Simulation summary

Task: estimate the GGA-PBEsol result for TaVCN (P31m).
Answer: density of states within about 0.4 eV of the Fermi level 0.608 states/eV per atom

Q: What does GGA-PBE give for NbSn$_2$ (Fddd) (uniaxially strained by +1% along [010])?
A: The density of states within about 0.4 eV of the Fermi level is 0.507 states/eV per atom.

Q: What does r²SCAN give for VMnFe$_4$ (P-6m2) (remark: doubtful)?
A: The density of states within about 0.4 eV of the Fermi level is 0.712 states/eV per atom, the spin polarisation near the Fermi level is -12.14 % and the largest spin moment on one atom is 3.499 μB.

Task: estimate the PBE+D3(BJ) result for NbMo$_2$WS$_8$ (P-6m2) (remark: doubtful).
Answer: density of states within about 0.4 eV of the Fermi level 0.189 states/eV per atom

Q: What does rVV10 give for WHf$_3$Se$_5$Te$_3$ (P3m1)?
A: The density of states within about 0.4 eV of the Fermi level is 0.374 states/eV per atom.

Q: What does GGA-PBE give for Ta$_5$TiC$_6$ (C2/m)?
A: The density of states within about 0.4 eV of the Fermi level is 0.310 states/eV per atom.

Q: What does r²SCAN give for Ta$_2$Nb$_3$MoC$_6$ (P3m1) ((11-20) biaxial strain, ε$_∥$ = -3%, ε$_⊥$ = 0)?
A: The density of states within about 0.4 eV of the Fermi level is 0.329 states/eV per atom.

Task: estimate the r²SCAN result for Ti$_5$SnAs$_6$ (C2/m).
Answer: density of states within about 0.4 eV of the Fermi level 0.587 states/eV per atom

Q: What does r²SCAN+SOC give for Ti12In2TlSn (P-6m2) (+1.5% uniaxial strain along [0001])?
A: The density of states within about 0.4 eV of the Fermi level is 1.055 states/eV per atom.

Task: estimate the revTPSS result for Nb$_6$WC$_2$O$_5$ (P3m1).
Answer: density of states within about 0.4 eV of the Fermi level 0.321 states/eV per atom

Q: What does vdW-DF give for W$_2$CoPtP$_2$ (Pmn2$_1$)?
A: The density of states within about 0.4 eV of the Fermi level is 0.609 states/eV per atom.

Task: estimate the GGA-PBE result for Zr$_7$NbC$_4$ (R3m).
Answer: density of states within about 0.4 eV of the Fermi level 0.477 states/eV per atom

Task: estimate the LAK result for CrPdOSe (Cm).
Answer: density of states within about 0.4 eV of the Fermi level 0.443 states/eV per atom and largest spin moment on one atom 2.755 μB

Task: estimate the AM05 result for Mn$_2$CoNi (Pmmm) (under biaxial strain of -1% in the (001) plane).
Answer: density of states within about 0.4 eV of the Fermi level 1.286 states/eV per atom and largest spin moment on one atom 2.085 μB

Task: estimate the GGA-PBEsol result for Zr$_2$TaCo$_3$ (Cm).
Answer: density of states within about 0.4 eV of the Fermi level 0.984 states/eV per atom, spin polarisation near the Fermi level -12.96 % and largest spin moment on one atom 1.067 μB

Task: estimate the AM05 result for ZnO (P4$_2$/mmc) (remark: doubtful).
Answer: density of states within about 0.4 eV of the Fermi level 0.044 states/eV per atom

Task: estimate the GGA-PBEsol result for Pb$_2$CGe (Cm) (under biaxial strain of -2% in the (100) plane) (remark: doubtful).
Answer: density of states within about 0.4 eV of the Fermi level 0.327 states/eV per atom and energy relative to the unstrained cell 5.092 meV/atom

Task: estimate the MS2 result for HfZrNb$_2$O$_8$ (P-4m2) (remark: doubtful: the average over energy may be far from the value at the Fermi level itself, and can even change the other way).
Answer: density of states within about 0.4 eV of the Fermi level 0.509 states/eV per atom

Q: What does GGA-PBEsol give for Pt2Pd2GeSi3 (Pm)?
A: The density of states within about 0.4 eV of the Fermi level is 0.258 states/eV per atom.

Q: What does LDA give for Ba$_2$Zr$_2$Pd$_3$O$_8$ (I4/mmm) (remark: doubtful)?
A: The density of states within about 0.4 eV of the Fermi level is 0.526 states/eV per atom.

Task: estimate the GGA-PBEsol result for Fe$_4$O$_3$F$_5$ (Amm2) (uniaxially strained by -1.5% along [010]) (remark: doubtful).
Answer: density of states within about 0.4 eV of the Fermi level 0.392 states/eV per atom and spin polarisation near the Fermi level -6.62 %

Q: What does rev-vdW-DF2 give for PtPdTeSe$_3$ (Pc)?
A: The density of states within about 0.4 eV of the Fermi level is 0.286 states/eV per atom.

Task: estimate the GGA-PBEsol result for Zr$_3$Mo$_2$AlN$_6$ (P3m1) (uniaxially strained by -1.5% along [0001]).
Answer: density of states within about 0.4 eV of the Fermi level 0.364 states/eV per atom, energy relative to the unstrained cell 4.278 meV/atom and uniaxial stress, positive in tension -8.602 GPa

Task: estimate the LDA result for SnSe$_2$ (Fd-3m) (lattice fixed to that of SnS$_2$).
Answer: density of states within about 0.4 eV of the Fermi level 0.251 states/eV per atom